Calculated properties

When MgHf₄N₅ (space group I4/m) is calculated with r2SCAN, the near-Fermi-level density of states (DOS, window half-width ≈ 0.2 eV) is 0.199 states/eV per atom.
When In₂GaAl₂Sb₅ (space group I4̄m2) is calculated with r2SCAN, the cell parameter a is 4.476 Å, the c-axis length is 31.53 Å, the ρ is 5.058 g/cm³ and the mean NN distance is 2.724 Å.
We ran HSE06 on RuGa₂ (space group Fddd) (ε_biax = -0.5% in the (001) plane) and found that its mean atomic volume is 13.9 A^3/atom.
We ran r2SCAN on Zr2TlN (space group P63/mmc) and found that its near-Fermi-level density of states (DOS, window half-width ≈ 0.2 eV) is 0.445 states/eV per atom.
When LaTiNbO6 (space group P-31c) is calculated with PBEsol, the C33 is 166.7 GPa, the C44 is 52.75 GPa, the Poisson's ratio ν_H in the Hill approximation is 0.336, the longitudinal sound velocity v_l (polycrystalline) is 6.473 km s⁻¹, the shear sound speed (polycrystalline) is 3.218 km s⁻¹ and the Θ_D (elastic) is 453.8 K.
When Cs2UO2I4 (space group C2/m) is calculated with PBEsol, the lowest Γ-point phonon frequency excluding acoustic modes (imaginary reported as negative) is 28.03 cm⁻¹.
We ran PET-OMAD-S (machine-learned potential) on AgZn₄As₃ (space group R3̄m) (remark: without LO-TO splitting) and found that its highest optical phonon frequency at Γ is 214 cm⁻¹.
When Y₆ScGaN₈ (space group P2/m) is calculated with SOGGA11-X, the onset of the high-absorption region (α ≥ 10/μm) is 3.700 eV, the reflectivity at 589 nm is 19.98 %, the n at 589 nm is 2.617, the imaginary refractive index (589 nm) is 0.000, the n at 193 nm is 2.548 and the imaginary refractive index (193 nm) is 1.172.
We ran PBEsol on V5Ru3 (space group P4/mmm) (+1.5% biaxial strain in the (001) plane) and found that its mean atomic volume is 13.2 A^3/atom.
We ran rev-vdW-DF2 on Hf5S6Te4 (space group P3m1) (+2.25% biaxial strain in the (0001) plane, other dimensions held) and found that its calculated band gap E_g is 0.00 eV.
We ran MACE-MPA-0 (machine-learned potential) on Ca₂Ru₃O₈ (space group C2/m) and found that its B_0 is 116 GPa.
When MnFe₂Al₄ (space group R3̄m) is calculated with PET-OMat-S (machine-learned potential) (remark: not the ground state), the E_f is -0.27 eV/atom.
When H₃GaNF₃ (space group Aem2) ((010)-plane biaxial strain: +2.25%, cell clamped out of plane) is calculated with GLLB-SC (remark: doubtful), the m_h* (harmonic average over directions) is 7.502 m0.
We ran PBEsol on alpha-quartz SiO2 (space group P3121) and found that its static dielectric constant ε_0 is 4.6. Measurements on it find a static permittivity of 4.52 (quartz).
When In₃GaTeSe₃ (space group R3m) (-1.6% uniaxial strain parallel to [112̄0]) is calculated with r²SCAN+D3(BJ), the elastic strain energy is 1.550 meV per atom and the uniaxial stress (tension positive) is -1.021 GPa.
We ran r2SCAN on Al5P2As3 (space group I-4m2) and found that its ρ is 3.200 g/cm³, its mean NN distance is 2.417 Å, its cell parameter a is 3.958 Å, its c-axis length is 27.94 Å and its mean distance between the aluminum site and the 4 closest atoms is 2.422 Å.
When CoCuAl2 (space group I4/mmm) is calculated with TASK, the near-Fermi-level density of states (DOS, window half-width ≈ 0.2 eV) is 0.442 states/eV per atom.
When Ca₃BeN₂O (space group P4/mmm) is calculated with PBEsol (remark: without LO-TO splitting), the highest optical phonon frequency at Γ is 1227 cm⁻¹.
We ran rev-vdW-DF2 on In2Al2STe3 (space group P3m1) (+2% biaxial strain in the (0001) plane) and found that its mean atomic volume is 32.2 A^3/atom.
When SrAg₃ (space group Pmmn) is calculated with MACE-MPA-0 (machine-learned potential), the B_0 is 31 GPa.
When CaTeF6 (space group C2/m) is calculated with PBEsol, the ρ is 2.893 g/cm³, the mean NN distance is 2.118 Å, the cell parameter a is 10.57 Å, the length of lattice vector b is 6.141 Å, the c-axis length is 6.102 Å and the β (conventional cell) is 125.3 °.
We ran M11 on CsCrSO₆ (space group P312) (↑↑↓) and found that its calculated band gap E_g is 7.64 eV.
When Ba₂TiSnO₆ (space group P4/mmm) (P4/mmm atomic arrangement with 33% mixed pairs) is calculated with r2SCAN, the mean atomic volume is 13.5 A^3/atom.
When AuCdSb (space group P2₁3) is calculated with HSE06 (remark: doubtful: it includes the strain energy of another functional's geometry), the E_f is 0.00 eV/atom.